Calculations on Ta4TlSb11O32 (space group P1) with r²SCAN yield a ΔHf of -1.9 eV atom⁻¹.
Calculations on Mg31Zn8RuO40 (space group Cmmm) with r²SCAN yield a ΔHf of -2.6 eV atom⁻¹.
Experimentally, Cu3As (phase not stated) has a formation enthalpy of -2.8 kcal/mol, or -0.0304 eV/atom (298 K). With r²SCAN, we obtain for Cu3As (space group Cmcm) a ΔHf of 0.1 eV atom⁻¹.
Calculations on InTlNa2S4 (space group P2/m) with r²SCAN yield a ΔHf of -0.9 eV atom⁻¹.
With HSE06, we obtain for Al2GaZnSiN5 (space group P21) a ΔHf of -1.1 eV atom⁻¹.
With r²SCAN, we obtain for Ti5Os4 (space group R-3) a ΔHf of -0.7 eV atom⁻¹.
With r²SCAN, we obtain for Co2Mn (space group I4/mmm) a ΔHf of -0.1 eV atom⁻¹.
With r²SCAN, we obtain for WTcIr2 (space group Cmcm) a ΔHf of -0.4 eV atom⁻¹.
In the lab, Nb2O5 (phase not stated) shows a formation enthalpy of -2.815 eV/atom (298 K). With BEEF-vdW, we obtain for Nb2O5 (space group P42/m) a ΔHf of -2.6 eV atom⁻¹.
With r²SCAN, we obtain for Th3YC4 (space group R-3m) a ΔHf of -0.4 eV atom⁻¹.
With r²SCAN, we obtain for RuZr6O (space group P-1) a ΔHf of -0.9 eV atom⁻¹.
Calculations on Sn4In2Fe6Sc (space group P6/mmm) with r²SCAN yield a ΔHf of -0.1 eV atom⁻¹.
With r²SCAN, we obtain for Hf5Y2O13 (space group P1) a ΔHf of -3.8 eV atom⁻¹.
In the lab, CoAl2O4 (Fd-3m) shows a formation enthalpy of -1947 kJ/mol (298 K). With r2SCAN+U+rVV10, we obtain for CoAl2O4 (space group Pnma) a ΔHf of -2.7 eV atom⁻¹.
With r2SCAN+U, we obtain for MoO5As (space group P4/n) a ΔHf of -1.7 eV atom⁻¹.
With r²SCAN, we obtain for NiZrGe (space group Pnma) a ΔHf of -0.8 eV atom⁻¹.
With r²SCAN, we obtain for RhLu7Ge4O20 (space group P1) a ΔHf of -2.9 eV atom⁻¹.
With r2SCAN+U+rVV10, we obtain for aluminum(I) iodide (space group Cmcm) (spin polarization neglected) a ΔHf of 0.0 eV atom⁻¹.
Calculations on CdAg2GeS4 (space group Pc) with r²SCAN yield a ΔHf of -0.4 eV atom⁻¹.
Calculations on Ir3Pb3O11 (space group Pn-3) (spin polarization neglected) with r²SCAN yield a ΔHf of -1.0 eV atom⁻¹.
With r²SCAN, we obtain for Sn6Au2Ni (space group P-3m1) a ΔHf of -0.1 eV atom⁻¹.
Calculations on BeZn2MgTe4 (space group I-42m) with r2SCAN+rVV10 yield a ΔHf of -0.6 eV atom⁻¹.
Calculations on Ga3Cs3Te2S4 (space group C2/c) with r2SCAN+rVV10 yield a ΔHf of -1.1 eV atom⁻¹.
Calculations on Ta7Se4S9 (space group R3) with r2SCAN+rVV10 yield a ΔHf of -1.2 eV atom⁻¹.